According to vdW-DF, the (010) surface of RuCoNi (P21/m) (3.8 Å film) has a work function Φ of 4.06 eV.
At the MACE-MPA-0 (machine-learned potential) level, the (10-10) surface of CoNi2Si6 (P-3m1) (13.0 Å film) shows a surface energy of 1.43 J/m^2.
According to PET-OMat-S (machine-learned potential), RbBSe3 (P2_1/c, #14) has a ΔHf of -0.55 eV/atom.
At the PBE0@PBE level, a S_Se× center (site 6 of 7) in W4SSe7 (P3m1, #156) (36-atom simulation cell) shows a calculated width of the largest electronic gap close to EF of 1.841 eV and a calculated E_LUMO − E_HOMO of 1.841 eV.
According to DFT-PBE, Co4NiPt3B4 (Amm2, #38) has a largest local spin magnetic moment μ_spin of 1.443 μB.
At the DFT-PBE level, the (110) surface of Pt2AgZn (P4/mmm) (6.1 Å film) shows an electronic density of states near the Fermi level (within about 0.2 eV) of 0.556 states/eV per atom.
According to DFT (r2SCAN), a V_Ge× center (site 4 of 6) in Ge2SeTe (P3m1, #156) (36-atom cell, μi = μi(pure element)) has a formation energy E_f of 0.19 eV.
At the DFT (LDA) level, a 2D slab of InGaSe2 (R3m, #160) (1-layer slab) (remark: doubtful) shows a valence band maximum below the vacuum level of 6.06 eV.
At the SevenNet-0 (machine-learned potential) level, a V_P× center (site 1 of 2) in Al3P2As (P3m1, #156) (24-atom cell, μi = μi(pure element)) shows a formation energy E_f of 3.78 eV.
At the DFT (r2SCAN) level, RuIrGeSi (P4mm, #99) shows a cell volume per atom of 13.5 Å^3/atom.
According to DFT-PBEsol, MoP (P-6m2, #187) has an electronic density of states near the Fermi level (within about 0.2 eV) of 0.385 states/eV per atom and an average Fermi velocity of 6.291 10⁵ m/s.
At the HSE06@PBE level, the (100) surface of Cd2SSe (Pmn2_1, #31) (8.3-Å-thick slab) shows an electron affinity (EA) of 3.89 eV.
At the DFT (LDA) level, the (10-10) surface of InAlAs2 (P-3m1) (6.7 Å film) (remark: doubtful: it includes the strain energy of another functional's geometry) shows a surface energy of 0.74 J/m^2.
At the DFT-PBEsol level, HfZr2TiO8 (I-4, #82) shows a ΔHf of -3.41 eV/atom.
At the DFT (LDA) level, a Ga_i× center in InGa2P3 (P3m1, #156) (24-atom cell, μi = μi(pure element)) (remark: doubtful: it includes the strain energy of another functional's geometry) shows a formation energy E_f of 2.68 eV.
According to PET-OMat-S (machine-learned potential), In5GaAs6 (Cm) has a cell volume per atom of 28.6 Å^3/atom.